Computed values

Crystal & Space group & Case & Method & Remark & Result & observed \\
\hline
TiSi & Pnma & Ru migration by the interstitial mechanism, axes b < c < a & RPBE on r2SCAN geometries & not checked against measurements & migration barrier (along [010]) 1.18 eV; migration barrier (in all three dimensions) 1.50 eV; solution energy at the highest saddle (against bulk Ru) 4.37 eV & - \\
α-GaN & - & Li-Mg pair (Li_Ga–Mg_Ga), total magnetic moment 1 μB for q = 0 and 2 μB for q = -1, metastable configuration at q = 0 & DD-r2SCAN & may be a broken-symmetry spin state & transition level above valence band (0/-1) 0.65 eV; transition level below conduction band (0/-1) 3.04 eV & - \\
(V_O + 2H) defect near the interface of Al2SiO5 with the GaN(0001) substrate & - & 0.8 Å into amorphous Al2SiO5 from interface 1 (Ga face, (0001), of GaN) & HISS & one site in one model; shallow levels aren't counted; the passivant doesn't stay bonded at the defect; its depth differs with its charge & stable charge with the Fermi level at the VBM of GaN 4 e; stable charge with the Fermi level at the CBM of GaN 2 e & - \\
RhSi & Pnma & interstitial Cl, most stable site, Cl taken from HCl with release of H2 & RPBE on rescaled r2SCAN geometries & not checked against measurements & solution energy (without zero-point energy) 6.02 eV; solution energy (with zero-point energy from r2SCAN) 6.03 eV & - \\
Ru & Fm-3m & in shear on (001) along [110], other stresses relaxed & DFT-r2SCAN & not checked against measurements; in r2SCAN an instability sets in before the peak & engineering shear strain at the peak stress 21 % & - \\
bare (101)-oriented anatase TiO2 surface & - & etch step SF4(g) → F (on 1 Ti) + SF3 (on 1 O) (SF4 breaking its S-F bond), in-plane cell area of 1.16 nm² & HSE06-D3(BJ)//r2SCAN+rVV10 & not checked against measurements; the adsorbed state has already changed a bond & adsorption energy before reaction (negative if bound) -0.96 eV & - \\
interstitial hydrogen in low-density amorphous InGaZnO4 (5.24 g/cm³) & - & simulation cell of 168 atoms, sample ID 5 & r2SCAN + transition-state theory & a learned potential made the glass; not checked against measurements & ratio of the proton's diffusivity to the deuteron's (at 100 °C) 2.8; ratio of the proton's diffusivity to the deuteron's (at 200 °C) 2.3; ratio of the proton's diffusivity to the deuteron's (at 300 °C) 2.0; ratio of the proton's diffusivity to the deuteron's (at 400 °C) 1.8 & - \\
rutile SnO2 & P4_2/mnm & Ga-vacancy pair (Ga_Sn–V_O), charge +2, spin 1/2, about Cs symmetry, nucleus: O with 1 Ga at 2.19 Å and 2 Sn at 2.20 to 2.21 Å, with the most spin & PBEsol on HSE06 geometries & - & isotropic ¹⁷O hyperfine coupling a -19.6 MHz; axial ¹⁷O hyperfine coupling b (A∥ = a + 2b) -71.3 MHz; quadrupole coupling eQVzz/h of ¹⁷O -3.48 MHz; net spin on the atom (in its Voronoi cell) 0.500 electrons & - \\
t-phase ZrO2 (space group P42/nmc) with 6.25 cation% Ca and 6.25 cation% Mo & - & stress-free, Zr28Ca2Mo2O64 SQS supercell, one configuration & DFT (LDA) & not checked against measurements & mean optical permittivity 5.64 & - \\
CH3(ads) on Ir(111) at a preadsorbed hfac coverage of 1.9 nm⁻² & - & 1.61 nm² cell, hfac: hexafluoroacetylacetonate & rev-vdW-DF2 & this method missed its lab check on clean surfaces; the clean surface's cell may differ in width & change in adsorption energy from the clean surface (positive if weaker) 0.15 eV & - \\
reaction Sc(Me-amd)3* → Sc(Me-amd)2* + Me-amd* on Al/Sc-terminated Al3Sc(111) precovered with 10.3 Sc per nm² & - & 2.03 nm² cell, Me-amd: N,N'-dimethylacetamidinate & RPBE//rev-vdW-DF2 & the surface itself rearranges; the program warned about an electronic state & activation barrier from the adsorbed reactant 0.40 eV; energy of the transition state relative to the gas-phase reactant -1.98 eV; energy of the transition state less that on the clean surface, both relative to the gas -2.36 eV & - \\
reactant complex (RC) for the ligand-exchange reaction ScH2Cl + AlH3 → ScH3 + AlH2Cl in the gas phase & - & spin multiplicity 1 & PW6B95-D3(BJ)//ωB97X-D3(BJ) & not checked against measurements & enthalpy at 298 K relative to the separated reactants -190.3 kJ/mol & - \\
α-cristobalite SiO2(101) surface with 4.9 single silanol groups per nm² & - & surface O atom (bonded to Si, and to V of the adsorbate; 0.3 Å below the adsorbate-free surface's top heavy atom) beside the adsorbed product of the step O-H* + V(NMe2)4 → O-V(NMe2)3* + HNMe2, coverage 0.61 × 10¹⁴ cm⁻² & HSE06 ΔSCF on r2SCAN+rVV10 geometries & its lab check passed, but had no case like this; the product may have lower forms & core-level O 1s binding energy (from the vacuum level of the adsorbate-free surface, calibrated to one measured line) 536.38 eV; core-level O 1s binding-energy shift (relative to the substrate's own line) -1.58 eV & - \\
hexagonal Co(2-1-10) surface & P6_3/mmc & vicinal, unreconstructed, terrace plane: (10-10), terrace termination: short d12, edge termination: lowest PBEsol energy, min. CN: 7 (Co) & LDA on rescaled PBEsol geometries & not checked against measurements & surface energy 3.2 J/m² & Co (phase not stated): mean surface energy = 1.95 J/m² (at melting point) \\
In2O3 (Ia-3) with Re on 3.12% of the In sites (9.5×10²⁰ cm⁻³) & - & periodic array of neutral dopants, site beside 6 O, at the undoped r2SCAN lattice, site symmetry -3, no spin-orbit coupling & TASK on r2SCAN geometries & not checked against measurements & share of the conduction band edge on Re 1.3 %; spin splitting of the conduction band edge (minority minus majority) 0.034 eV & - \\
4H-SiC & - & Mg-P pair (Mg_Si–P_Si), 4H polytype, charge 0, spin 1/2, on the quasi-cubic site of Si and the quasi-cubic site of Si, about C1 symmetry, nucleus: C with 4 Si at 1.88 to 1.90 Å, 2.87 Å from the atom with the most spin & r2SCAN on HSE06 geometries & - & net spin on the atom (in its Voronoi cell) 0.058 electrons & - \\
gaseous RhH(PF3) & - & name: hydrido(trifluorophosphine)rhodium & binary-encounter-Bethe (BEB) theory on G0W0 levels//ωB97X-D3(BJ) & not checked against measurements & total electron-impact ionization cross section at 8 eV 0.00690 Å²; total electron-impact ionization cross section at 10 eV 0.506 Å²; total electron-impact ionization cross section at 12 eV 1.36 Å²; total electron-impact ionization cross section at 15 eV 2.74 Å²; total electron-impact ionization cross section at 20 eV 5.14 Å²; total electron-impact ionization cross section at 30 eV 8.97 Å² & - \\
vacuum-separated ZrO2 (001) slab containing 6 cation planes and constructed from the non-centrosymmetric orthorhombic structure (space group Pca2_1) & - & c as the polar axis, 1×2 slab, 1 O²⁻ removed from the negative side and placed on the positive side in each 53 Å² cell & one-shot HSE06 on r2SCAN+rVV10 orbitals and geometries & not checked against measurements; it may have no barrier to the lower form; rough, as the bare film leaves this phase; only metastable & energy change from the bare film (per pair of charges put on the faces, negative if favorable) 2.888 eV & - \\
gaseous MgH(NiPr2) & - & name: (diisopropylamido)hydridomagnesium & PBE0-D3(BJ)//ωB97X-D3(BJ) & not checked against measurements & vertical ionization energy 7.12 eV; adiabatic ionization energy 6.86 eV & - \\
hafnon (HfSiO4) & - & Si-site B (B_Si), total spin moment of 2 μB in the +1 charge state and 1 μB in the 0 charge state & DFT-HSE06 & the same atoms are lower as another defect; from an extrapolated curve; such barriers missed their lab check, and real ones can be far lower & classical capture barrier from the configuration-coordinate curves (hole capture at charge 0) 0.05 eV; Marcus capture barrier (hole capture at charge 0) 0.05 eV & - \\
amorphous gallium-zinc oxide (1:1 Ga:Zn) & - & Zn atom (neighbours O at 1.92, 1.98, 2.05 and 2.17 Å; nearest metal Ga at 2.82 Å; 2.34 Å from the defect) at an O vacancy with one H 2.5 Å away (charge 0; as H on metal; the missing O was bonded to 1 Ga and 2 Zn; the metals nearest to the vacant site are Ga at 1.6 Å, Zn at 1.7 Å, Zn at 2.3 Å, Ga at 3.2 Å and Ga at 3.4 Å) & HSE06 on r2SCAN geometries & not checked against measurements; a learned potential made the glass; the isotropic part lacks core polarization; this form is never the stable one in HSE06 & isotropic ⁶⁷Zn hyperfine coupling -3.5 MHz; principal ⁶⁷Zn hyperfine value (smallest in size) -2.2 MHz; principal ⁶⁷Zn hyperfine value (middle in size) -4.0 MHz; principal ⁶⁷Zn hyperfine value (largest in size) -4.2 MHz & - \\
hydroxylated α-Al2O3(0001), with 15.3 bridging OH per nm² & - & band of the symmetric Al-O stretch of OH bonded to two Al and Hf (mixed with the symmetric Hf-O stretch of OH bonded to Hf; one mode per cell) at the reacting site before the step O-H* + O-Hf(OH)3* → (O)2Hf(OH)2* + H2O (earlier: HfCl4 binds at O-H and loses Cl as HCl, then H2O replaces the grafted group's Cl with OH, releasing HCl (three times)), 1.4 nm² cell & r2SCAN+rVV10 & less sure, as it couples to atoms that were held & share of the named motion in the band 49 % & - \\
β-Si3N4 & P63/m & C on N's site next to Si on N's site, charge +1, spin 1/2, on the N site with 3 Si at a mean 1.73 Å and the N site with 3 Si at a mean 1.73 Å, about C1 symmetry, nucleus: C with 4 Si at 1.86 to 1.88 Å, part of the defect, 1.88 Å from the atom with the most spin & r2SCAN on HSE06 geometries & this charge is never the stable one & net spin on the atom (in its Voronoi cell) 0.002 electrons & - \\
HfZrO4 & Pc & Ga on Hf's site next to Ga on Hf's site, polar orthorhombic phase, Hf and Zr in alternate (001) planes, charge -1, spin 1/2, about C1 symmetry, nucleus: Zr with 7 O at 2.03 to 2.29 Å, 2.19 Å from the atom with the most spin & DD-PBE0 on HSE06 geometries & this charge is never the stable one; the sign means little, as η is near 1 & quadrupole coupling eQVzz/h of ⁹¹Zr 28.5 MHz & - \\
gaseous Sr(allyl) & - & name: (allyl)strontium & binary-encounter-Bethe (BEB) theory on G0W0 levels//ωB97X-D3(BJ) & this method missed its lab check & peak total electron-impact ionization cross section 14.2 Å² & - \\
reaction Al(CH3)* → Al* + CH3* on Al-terminated Al3Ti(110) precovered with 10.7 C per nm² & - & A = 1.4 nm² & rev-vdW-DF2 & the layer has a lower arrangement that the search missed; the saddle has no imaginary mode on a rigid slab; the surface itself rearranges; may include a further rebuilding of the surface & Al-C distance in the transition state (breaking bond) 2.55 Å; zero-point correction to the forward barrier -0.03 eV & - \\
reaction MoCp2Cl2(g) + CH3OH(g) → Mo(s) + 2 CpH(g) + CO(g) + 2 HCl(g) & - & - & CCSD(T) with measured sublimation enthalpies & - & reaction enthalpy at 298 K 1.74 eV & - \\
wurtzite CaO with 4 Be for Ca in 16 formula units & - & one quasi-random cell, stress-free & r2SCAN+rVV10 & not checked against measurements; the wurtzite cell is probably only metastable; the wurtzite cell's phonons weren't tested & energy relative to the rock-salt phase 101.9 meV per formula unit & - \\
In2O3 (amorphous) & - & O atom (of a hydroxyl; neighbours In at 2.15 Å (which has 6 O), In at 2.25 Å (6 O), In at 2.27 Å (6 O); H at 0.992 Å; 0.99 Å from the defect) at interstitial H (charge +1; as a hydroxyl; nearest metals In at 2.6 Å, In at 2.6 Å, In at 2.6 Å, In at 2.7 Å and In at 2.8 Å) & r2SCAN ΔSCF & a learned potential made the glass; without the cell's charged background, about 0.2 eV higher per unit of positive charge & core-level O 1s binding-energy shift (relative to its element's mean in the defect-free film) 1.90 eV & - \\
ferroelectric orthorhombic HfO2 & - & Zr-O pair (Zr_Hf–O_i), charge -1, spin 1/2, about C1 symmetry, nucleus: O with 1 O at 2.00 Å and 4 Hf at 2.07 to 2.88 Å, part of the defect and with the most spin & r2SCAN on HSE06 geometries & this charge is never the stable one; the electron may be partly the host's own & quadrupole coupling eQVzz/h of ¹⁷O -7.71 MHz; net spin on the atom (in its Voronoi cell) 0.522 electrons & - \\
one Br atom on freestanding h-BN monolayer with a 4-atom nanopore (one B and its 3 nearest neighbours missing) & - & - & transition-state theory on rev-vdW-DF2 on r2SCAN+rVV10 geometries & not checked against measurements; bonds of the sheet break open; rough, by a factor of ten or more; no tunnelling & log10 of the rate of crossing the barrier through the sheet in s⁻¹ (from where it lands, 25 °C) -14.7; log10 of the rate of crossing the barrier through the sheet in s⁻¹ (from where it lands, 400 °C) 0.0 & - \\
HCl-mediated Al–P bond scission in the AlP model cluster AlCl2(H2O)-PH2 in water & - & with 3 extra waters treated explicitly, 1 mol L⁻¹ preassembled etchant, metal first coordinates the incoming group & ωB97M-V/SMD//B3LYP-D4 & this method missed its lab check; the metal has fewer neighbors than in many solids, so may react far more easily than its film; the metal may hold too few waters; ωB97M-V's barriers on metals are below measured ones & gas-phase electronic part of the Gibbs energy barrier at 25 °C 54.9 kJ/mol; continuum solvation part of the Gibbs energy barrier at 25 °C -9.8 kJ/mol; zero-point part of the Gibbs energy barrier at 25 °C 3.5 kJ/mol; thermal enthalpy part of the Gibbs energy barrier at 25 °C -2.4 kJ/mol; entropic (-TΔS) part of the Gibbs energy barrier at 25 °C 6.2 kJ/mol & - \\